Sc2CuGe2 [P4/mbm] by r²SCAN => real part of the relative permittivity at 633 nm 4.8, optical dielectric constant (imaginary part, 633 nm) 17
NiCuAuZn [F-43m] by r²SCAN => real part of the relative permittivity at 633 nm -3.7, optical dielectric constant (imaginary part, 633 nm) 17
LaYAuGa [F-43m] by r²SCAN => real part of the relative permittivity at 633 nm 0.10, optical dielectric constant (imaginary part, 633 nm) 17
BaAg2Sn2 [C2/m] by r²SCAN => real part of the relative permittivity at 633 nm 3.0, optical dielectric constant (imaginary part, 633 nm) 13
Zr2ZnGa [P2_1/m] by r²SCAN => real part of the relative permittivity at 633 nm 3.6, optical dielectric constant (imaginary part, 633 nm) 13
BaYPd2P2 [P-3m1] by r²SCAN => real part of the relative permittivity at 633 nm 3.3, optical dielectric constant (imaginary part, 633 nm) 16
Lu3HgN [Pm-3m] by r²SCAN => real part of the relative permittivity at 633 nm 20, optical dielectric constant (imaginary part, 633 nm) 19
Ta5Ga3 [I4/mcm] by r²SCAN => real part of the relative permittivity at 633 nm 4.8, optical dielectric constant (imaginary part, 633 nm) 21
Zr2Bi [Cmcm] by r²SCAN => real part of the relative permittivity at 633 nm 2.9, optical dielectric constant (imaginary part, 633 nm) 19
LaCo3Zn2 [P6/mmm] by r²SCAN => real part of the relative permittivity at 633 nm -0.10, optical dielectric constant (imaginary part, 633 nm) 17
Sr2MgRh2 [Immm] by r²SCAN => real part of the relative permittivity at 633 nm -1.1, optical dielectric constant (imaginary part, 633 nm) 15
ZrTa2Ir2Ga2 [R-3m] by r²SCAN => real part of the relative permittivity at 633 nm 13, optical dielectric constant (imaginary part, 633 nm) 16
PrPdIn2 [I4mm] by r²SCAN => real part of the relative permittivity at 633 nm 1.3, optical dielectric constant (imaginary part, 633 nm) 23
PtZn2 [Cmcm] by r²SCAN => real part of the relative permittivity at 633 nm -9.9, optical dielectric constant (imaginary part, 633 nm) 13
Hf4Ni2S [C2/m] by r²SCAN => real part of the relative permittivity at 633 nm -1.2, optical dielectric constant (imaginary part, 633 nm) 19
In [P4132] by r²SCAN => real part of the relative permittivity at 633 nm -40, optical dielectric constant (imaginary part, 633 nm) 17
YIrB [P-6m2] by r²SCAN => real part of the relative permittivity at 633 nm 1.7, optical dielectric constant (imaginary part, 633 nm) 9.9
V3W3Ge2 [R32] by r²SCAN => real part of the relative permittivity at 633 nm 6.3, optical dielectric constant (imaginary part, 633 nm) 35
Zr3Ru2Zn [P4/mmm] by r²SCAN => real part of the relative permittivity at 633 nm 0.57, optical dielectric constant (imaginary part, 633 nm) 26
La8GeTe4S3 [R-3m] by r2SCAN+rVV10 => real part of the relative permittivity at 633 nm 2.1, optical dielectric constant (imaginary part, 633 nm) 4.0
BaPt2 [P6/mmm] by r²SCAN => real part of the relative permittivity at 633 nm 9.0, optical dielectric constant (imaginary part, 633 nm) 19
Sr3RhZn [Pmmn] by r²SCAN => real part of the relative permittivity at 633 nm -1.4, optical dielectric constant (imaginary part, 633 nm) 13
Zr5Ge2Te [I4/mcm] by r²SCAN => real part of the relative permittivity at 633 nm 3.1, optical dielectric constant (imaginary part, 633 nm) 18
Ti8C2N [C2/m] by r²SCAN => real part of the relative permittivity at 633 nm 3.8, optical dielectric constant (imaginary part, 633 nm) 19
Ag8Zn3Ga2 [C2/m] by r²SCAN => real part of the relative permittivity at 633 nm -15, optical dielectric constant (imaginary part, 633 nm) 20
body-centered cubic K by r²SCAN => real part of the relative permittivity at 633 nm -3.4, optical dielectric constant (imaginary part, 633 nm) 0.28
Ag3In [Pmmn] by r²SCAN => real part of the relative permittivity at 633 nm -14, optical dielectric constant (imaginary part, 633 nm) 5.3
Ca2Pd3Ga4Al [P-4m2] by r²SCAN => real part of the relative permittivity at 633 nm -14, optical dielectric constant (imaginary part, 633 nm) 9.0
Ti3Mn2In [P4/mmm] by r²SCAN => real part of the relative permittivity at 633 nm 20, optical dielectric constant (imaginary part, 633 nm) 33
Pd5Pt6In [Immm] by r²SCAN => real part of the relative permittivity at 633 nm -18, optical dielectric constant (imaginary part, 633 nm) 20
Mg3Pd20Si6 [Fm-3m] by r²SCAN => real part of the relative permittivity at 633 nm -8.4, optical dielectric constant (imaginary part, 633 nm) 15
YSc2Ga2 [P4/mbm] by r²SCAN => real part of the relative permittivity at 633 nm -3.8, optical dielectric constant (imaginary part, 633 nm) 15